K2NbO3(OH) (Pc, No. 7) by DFT-r2SCAN → decomposition energy (negative if stable) 5 meV atom⁻¹
MgGa3N3 (magnesium gallium nitride) (P3m1, No. 156) by DFT-HSE06 → decomposition energy (negative if stable) 27 meV atom⁻¹
Na2Li3Hg2Bi5 (I4mm) by r2SCAN+rVV10 → decomposition energy (negative if stable) 25 meV atom⁻¹, cohesive energy 2.10 eV per atom, DOS(E_F) 0.31 per eV per atom
Cs5TaCu2P4 (P21/c) by DFT-r2SCAN → decomposition energy (negative if stable) 32 meV atom⁻¹